## non-crystalline La2Si2O7, reaction Si-O + H2S → Si-SH + H-O of one molecule with one Si-O bond, at one 1.61 Å bond picked for a low transition state, with the attacked Si bonded to 4 O, and the leaving O to 1 Si and 2 La at angles of 99° and 109° to the bond, with the molecule beside it, before it reacts
r2SCAN+rVV10 results
remark: a learned potential made the glass; other bonds change too
Bader charge on Si at the site of attack: 3.20 e
Bader effective charge of the departing O atom: -1.52 e
net atomic charge of the molecule's S from Bader analysis: 0.01 e
net atomic charge of the transferred H from Bader analysis: -0.03 e

## non-crystalline Hf2Si2O5N2, reaction Si-O + H2 → Si-H + H-O of one molecule with one Si-O bond, at one 1.63 Å bond picked as typical, with the attacked Si bonded to 1 O and 3 N, and the leaving O to 2 Si at an angle of 132° to the bond, with the molecule beside it, before it reacts
r2SCAN+rVV10 results
remark: a learned potential made the glass
Bader charge on Si at the site of attack: 3.12 e
Bader effective charge of the departing O atom: -1.64 e
QTAIM charge of the molecule's attacking H atom: 0.07 e
net atomic charge of the transferred H from Bader analysis: -0.08 e

## organosilica glass (SiCOH) with Si:CH3 = 3:1 (model composition Si30C10O55H30), reaction Si-CH3 + CH3OH → Si-OCH3 + CH4 of one molecule with one Si-CH3 bond, at one 1.83 Å bond picked for a low transition state, with the attacked Si bonded to 3 O and 1 C, and the leaving C to 3 H and 1 Si at angles of 108°, 112° and 113° to the bond, before the molecule comes
r2SCAN+rVV10 results
remark: the glass is a bond-switching model
Bader charge on Si at the site of attack: 3.15 e
Bader effective charge of the departing C atom: -0.74 e

## non-crystalline Al2SiO5, reaction Si-O + H2 → Si-H + H-O of one molecule with one Si-O bond, at one 1.62 Å bond picked as typical, with the attacked Si bonded to 5 O, and the leaving O to 1 Si and 2 Al at angles of 93° and 132° to the bond, in the product
r2SCAN+rVV10 results
remark: a learned potential made the glass; other bonds change too; the attacked bond doesn't fully break
Bader charge on Si at the site of attack: 3.20 e
Bader effective charge of the departing O atom: -1.52 e
QTAIM charge of the molecule's attacking H atom: -0.76 e
net atomic charge of the transferred H from Bader analysis: 0.65 e

## amorphous SiOₓ with x = 1.5 (modelled as Si44O66), reaction Si-O + HCl → Si-Cl + H-O of one molecule with one Si-O bond, at one 1.63 Å bond picked as typical, with the attacked Si bonded to 3 O and 1 Si, and the leaving O to 2 Si at an angle of 146° to the bond, with the molecule beside it, before it reacts
r2SCAN+rVV10 results
remark: the glass is a bond-switching model
Bader charge on Si at the site of attack: 2.46 e
Bader effective charge of the departing O atom: -1.65 e
net atomic charge of the molecule's Cl from Bader analysis: -0.39 e
net atomic charge of the transferred H from Bader analysis: 0.39 e

## porous organosilicate glass (SiCOH) with a CH3:Si ratio of 2:3 (Si27C18O45H54 model), reaction Si-O + H2S → Si-SH + H-O of one molecule with one Si-O bond, at one 1.63 Å bond picked for a low transition state, with the attacked Si bonded to 3 O and 1 C, and the leaving O to 2 Si at an angle of 144° to the bond, in the product
r2SCAN+rVV10 results
remark: the glass is a bond-switching model
Bader charge on Si at the site of attack: 3.02 e
Bader effective charge of the departing O atom: -1.48 e
net atomic charge of the molecule's S from Bader analysis: -0.64 e
net atomic charge of the transferred H from Bader analysis: 0.63 e

## non-crystalline CaMgSi2O6, reaction Si-O + NH3 → Si-NH2 + H-O of one molecule with one Si-O bond, at one 1.7 Å bond picked for a low transition state, with the attacked Si bonded to 5 O, and the leaving O to 2 Si at an angle of 126° to the bond, with the molecule beside it, before it reacts
r2SCAN+rVV10 results
remark: a learned potential made the glass; other bonds change too
Bader charge on Si at the site of attack: 3.25 e
Bader effective charge of the departing O atom: -1.62 e
net atomic charge of the molecule's N from Bader analysis: -1.40 e
net atomic charge of the transferred H from Bader analysis: 0.42 e

## borosilicate glass with four B to 15 Si (modelled as Si30B8O72), reaction Si-O + HCl → Si-Cl + H-O of one molecule with one Si-O bond, at one 1.61 Å bond picked as typical, with the attacked Si bonded to 4 O, and the leaving O to 2 Si at an angle of 144° to the bond, in the product
r2SCAN+rVV10 results
remark: the glass is a bond-switching model
Bader charge on Si at the site of attack: 3.21 e
Bader effective charge of the departing O atom: -1.46 e
net atomic charge of the molecule's Cl from Bader analysis: -0.76 e
net atomic charge of the transferred H from Bader analysis: 0.66 e